| Compound | Symmetry | Case | Functional | Remark | Result |
|---|---|---|---|---|---|
| GaP | - | C replacing P (CP), defects of charge -1 at 1 × 10²⁰ cm⁻³, no scattering by free electrons or holes | HSE06 (partly with r2SCAN force constants) + T-matrix and Boltzmann transport | the same calculation in r2SCAN missed its lab check on dopants that give free carriers; the defect's scattering is probably a little low | lattice thermal conductivity at 300 K with defect scattering from force-constant changes only 84.1 W/(m K) |
| 4H-SiC | - | S replacing C (SC), 4H structure, h site of the C sublattice, defect charge +2, scattering by free carriers omitted, mean over directions | HSE06 (partly with r2SCAN force constants) + T-matrix and Boltzmann transport | the same calculation in r2SCAN missed its lab check on dopants that give free carriers; the defect's scattering is probably a little low | lattice thermal conductivity (LTC) with 1 × 10^17 defects/cm^3 at T = 300 K 471 W/(m K); 300 K lattice thermal conductivity at a defect density of 1E18 cm-3 466 W/(m K); κL at 300 K with 1 × 10¹⁹ defects/cm³ 429 W/(m K); lattice heat conductivity for 1 × 10²⁰ defects per cubic centimetre at 300 K 303 W/(m K); κL at 300 K with 1 × 10²¹ defects/cm³ 153 W/(m K) |
| C | Fd-3m | Cl on C's site, charge +2, 1 unpaired electron, no free-carrier scattering, 1e20 defects/cm³ | PBEsol (partly with r2SCAN force constants) + T-matrix and Boltzmann transport | the same calculation in r2SCAN missed its lab check on dopants that give free carriers; leaves out scattering by the defect's spin or reorientation; from a small supercell, whose images affect the defect strongly; the force constants are rough | phonon thermal conductivity at 300 K with the defect's mass mismatch but unchanged force constants 893 W/(m K); lattice thermal conductivity at 300 K with defect scattering from force-constant changes only 526 W/(m K) |
| ZnInGaO4 | R3m, rhombohedral | B replacing Ga (BGa), ordered structure, charge state +2, off-center B, free-carrier scattering neglected, directionally averaged | r2SCAN + T-matrix and Boltzmann transport | this method missed its lab check on dopants that give free carriers; the defect's scattering is probably a little low; the real, disordered material conducts heat much less well | lattice thermal conductivity (LTC) with 1 × 10^17 defects/cm^3 at T = 300 K 24.7 W/(m K); 300 K lattice thermal conductivity at a defect density of 1E18 cm-3 24.6 W/(m K); κL at 300 K with 1 × 10¹⁹ defects/cm³ 23.0 W/(m K); lattice heat conductivity for 1 × 10²⁰ defects per cubic centimetre at 300 K 16.4 W/(m K); κL at 300 K with 1 × 10²¹ defects/cm³ 7.52 W/(m K) |
| zinc-blende BP | - | Ta replacing B (TaB), neutral charge state, spin magnetic moment 2 μB | PBEsol (partly with r2SCAN force constants) + T-matrix and Boltzmann transport | the same calculation in r2SCAN missed its lab check; leaves out scattering by the defect's spin or reorientation; rough, as it's largely extrapolated to long waves; from a small supercell, whose images affect the defect strongly | κL at 300 K with 1 × 10²¹ defects/cm³ 24.5 W/(m K) |
| GaAs | - | Li at an interstitial site (Li_i), q = +1, without phonon-carrier scattering | PBEsol (partly with r2SCAN force constants) + T-matrix and Boltzmann transport | the same calculation in r2SCAN missed its lab check on dopants that give free carriers; the defect's scattering is probably a little low | lattice thermal conductivity (LTC) with 1 × 10^17 defects/cm^3 at T = 300 K 35.9 W/(m K); 300 K lattice thermal conductivity at a defect density of 1E18 cm-3 35.9 W/(m K); κL at 300 K with 1 × 10¹⁹ defects/cm³ 35.2 W/(m K); lattice heat conductivity for 1 × 10²⁰ defects per cubic centimetre at 300 K 30.8 W/(m K); κL at 300 K with 1 × 10²¹ defects/cm³ 19.9 W/(m K) |
| wurtzite BeO | - | isotropic average | PBEsol (partly with r2SCAN force constants) + Boltzmann transport (3- and 4-phonon scattering) | not checked against measurements | κph at 300 K for monoisotopic material 379 W/(m K) |
| monoclinic Ga2O3 | - | N replacing O (NO), threefold-coordinated O site with two tetrahedral Ga neighbors, neutral charge state, 1 unpaired electron, directionally averaged | r2SCAN + T-matrix and Boltzmann transport | this method missed its lab check; leaves out scattering by the defect's spin or reorientation | lattice thermal conductivity (LTC) with 1 × 10^17 defects/cm^3 at T = 300 K 18.7 W/(m K); 300 K lattice thermal conductivity at a defect density of 1E18 cm-3 18.7 W/(m K); κL at 300 K with 1 × 10¹⁹ defects/cm³ 18.7 W/(m K); lattice heat conductivity for 1 × 10²⁰ defects per cubic centimetre at 300 K 18.3 W/(m K); κL at 300 K with 1 × 10²¹ defects/cm³ 16.3 W/(m K) |
| zinc-blende AlAs | F-43m | Ti on Al's site, charge +1, no free-carrier scattering, 1e20 defects/cm³ | HSE06 (partly with r2SCAN force constants) + T-matrix and Boltzmann transport | the same calculation in r2SCAN missed its lab check on dopants that give free carriers; the defect's scattering is probably a little low | phonon thermal conductivity kph at 300 K for a Casimir length of 20 nm 7.40 W/(m K); phonon thermal conductivity kph at 300 K for a Casimir length of 100 nm 16.1 W/(m K); phonon thermal conductivity kph at 300 K for a Casimir length of 1000 nm 29.9 W/(m K) |
| BN | F-43m | C on B's site, neutral, 1 unpaired electron, 1e20 defects/cm³ | r2SCAN + T-matrix and Boltzmann transport | this method missed its lab check; leaves out scattering by the defect's spin or reorientation | phonon thermal conductivity kph at 300 K for a Casimir length of 20 nm 60.9 W/(m K); phonon thermal conductivity kph at 300 K for a Casimir length of 100 nm 168 W/(m K); phonon thermal conductivity kph at 300 K for a Casimir length of 1000 nm 364 W/(m K) |
| rutile SnO2 | P42/mnm, tetragonal | Zr replacing Sn (ZrSn), isotropic average, with 1e20 neutral defects per cm³ | r2SCAN + T-matrix and Boltzmann transport | this method missed its lab check | phonon thermal conductivity at 300 K with the defect's mass mismatch but unchanged force constants 45.9 W/(m K); lattice thermal conductivity at 300 K with defect scattering from force-constant changes only 42.5 W/(m K) |
| GaN | - | Mn replacing Ga (MnGa), q = -1, 5 unpaired e⁻, directional avg., excl. free-carrier scattering | r2SCAN + T-matrix and Boltzmann transport | this method missed its lab check on dopants that give free carriers; the defect's scattering is probably a little low; leaves out scattering by the defect's spin or reorientation | lattice thermal conductivity (LTC) with 1 × 10^17 defects/cm^3 at T = 300 K 240 W/(m K); 300 K lattice thermal conductivity at a defect density of 1E18 cm-3 239 W/(m K); κL at 300 K with 1 × 10¹⁹ defects/cm³ 229 W/(m K); lattice heat conductivity for 1 × 10²⁰ defects per cubic centimetre at 300 K 170 W/(m K); κL at 300 K with 1 × 10²¹ defects/cm³ 75.3 W/(m K) |
| wurtzite ZnO | P63mc | interstitial Li, charge +1, no free-carrier scattering, averaged over directions | r2SCAN + T-matrix and Boltzmann transport | this method missed its lab check on dopants that give free carriers; the defect's scattering is probably a little low | lattice thermal conductivity (LTC) with 1 × 10^17 defects/cm^3 at T = 300 K 48.1 W/(m K); 300 K lattice thermal conductivity at a defect density of 1E18 cm-3 47.9 W/(m K); κL at 300 K with 1 × 10¹⁹ defects/cm³ 46.4 W/(m K); lattice heat conductivity for 1 × 10²⁰ defects per cubic centimetre at 300 K 36.7 W/(m K); κL at 300 K with 1 × 10²¹ defects/cm³ 18.1 W/(m K) |
| zinc-blende GeSi | - | C replacing Si (CSi), ordered model, charge q = 0, n_def = 1×10²⁰ cm⁻³ | PBEsol (partly with r2SCAN force constants) + T-matrix and Boltzmann transport | the same calculation in r2SCAN missed its lab check; the real, disordered material conducts heat much less well | phonon thermal conductivity at 300 K with the defect's mass mismatch but unchanged force constants 104 W/(m K); lattice thermal conductivity at 300 K with defect scattering from force-constant changes only 79.3 W/(m K) |
| alpha-Al2O3 | - | In replacing Al (InAl), charge state -2, off-center In, phonon-carrier scattering neglected, directionally averaged | r2SCAN + T-matrix and Boltzmann transport | this method missed its lab check on dopants that give free carriers; the defect's scattering is probably a little low; may not be converged in the phonon mesh | lattice thermal conductivity (LTC) with 1 × 10^17 defects/cm^3 at T = 300 K 39.5 W/(m K); 300 K lattice thermal conductivity at a defect density of 1E18 cm-3 39.1 W/(m K); κL at 300 K with 1 × 10¹⁹ defects/cm³ 36.3 W/(m K); lattice heat conductivity for 1 × 10²⁰ defects per cubic centimetre at 300 K 25.2 W/(m K); κL at 300 K with 1 × 10²¹ defects/cm³ 10.9 W/(m K) |
| AlN | - | C replacing Al (CAl), charge state -1, off-center C, free-carrier scattering neglected, defect concentration 1×10²⁰ cm⁻³ | PBEsol (partly with r2SCAN force constants) + T-matrix and Boltzmann transport | the same calculation in r2SCAN missed its lab check on dopants that give free carriers; the defect's scattering is probably a little low | in-plane (⊥ c) lattice thermal conductivity at 300 K 165 W/(m K); c-axis lattice thermal conductivity κL at 300 K 156 W/(m K) |
| MgO | Fm-3m | P on Mg's site, charge +3, no free-carrier scattering, 1e20 defects/cm³ | r2SCAN + T-matrix and Boltzmann transport | this method missed its lab check on dopants that give free carriers; the defect's scattering is probably a little low | phonon thermal conductivity kph at 300 K for a Casimir length of 20 nm 15.9 W/(m K); phonon thermal conductivity kph at 300 K for a Casimir length of 100 nm 24.8 W/(m K); phonon thermal conductivity kph at 300 K for a Casimir length of 1000 nm 33.7 W/(m K) |
| diamond-cubic Ge | Fd-3m | Sb on Ge's site, charge +1, no free-carrier scattering | HSE06 (partly with r2SCAN force constants) + T-matrix and Boltzmann transport | the same calculation in r2SCAN missed its lab check on dopants that give free carriers | lattice thermal conductivity (LTC) with 1 × 10^17 defects/cm^3 at T = 300 K 66.5 W/(m K); 300 K lattice thermal conductivity at a defect density of 1E18 cm-3 66.3 W/(m K); κL at 300 K with 1 × 10¹⁹ defects/cm³ 64.6 W/(m K); lattice heat conductivity for 1 × 10²⁰ defects per cubic centimetre at 300 K 54.6 W/(m K); κL at 300 K with 1 × 10²¹ defects/cm³ 32.5 W/(m K) |
| β-Si3N4 | P63/m | Sb on Si's site, charge -1, Sb relaxed off the site, like an interstitial beside a vacancy, no free-carrier scattering, 1e20 defects/cm³, averaged over directions | HSE06 (partly with r2SCAN force constants) + T-matrix and Boltzmann transport | the same calculation in r2SCAN missed its lab check on dopants that give free carriers; this method makes the pure crystal's conductivity far too high | phonon thermal conductivity at 300 K with the defect's mass mismatch but unchanged force constants 84.4 W/(m K) |
| bixbyite In2O3 | Ia-3 | Sb on In's site, S6-symmetric In site, charge +2, no free-carrier scattering, 1e20 defects/cm³ | PBEsol (partly with r2SCAN force constants) + T-matrix and Boltzmann transport | the same calculation in r2SCAN missed its lab check on dopants that give free carriers | phonon thermal conductivity at 300 K with the defect's mass mismatch but unchanged force constants 12.8 W/(m K) |
| monoclinic HfO2 | P21/c | F on O's site, threefold O site, charge -1, no free-carrier scattering, 1e20 defects/cm³, averaged over directions | HSE06 (partly with r2SCAN force constants) + T-matrix and Boltzmann transport | the same calculation in r2SCAN missed its lab check on dopants that give free carriers; the defect's scattering is probably a little low; the change in the bonds probably reaches beyond the atoms calculated; the host's anharmonic force constants fit less well than usual | lattice thermal conductivity at 300 K with defect scattering from force-constant changes only 11.5 W/(m K) |
| zinc-blende ZnSe | F-43m | Mg on Zn's site, neutral, 1e20 defects/cm³ | HSE06 (partly with r2SCAN force constants) + T-matrix and Boltzmann transport | the same calculation in r2SCAN missed its lab check | phonon thermal conductivity at 300 K with the defect's mass mismatch but unchanged force constants 16.2 W/(m K); lattice thermal conductivity at 300 K with defect scattering from force-constant changes only 16.8 W/(m K) |
| GaSb | - | Zn replacing Ga (ZnGa), defects of charge -1 at 1 × 10²⁰ cm⁻³, no scattering by free electrons or holes | r2SCAN + T-matrix and Boltzmann transport | this method missed its lab check on dopants that give free carriers | phonon thermal conductivity at 300 K with the defect's mass mismatch but unchanged force constants 36.2 W/(m K) |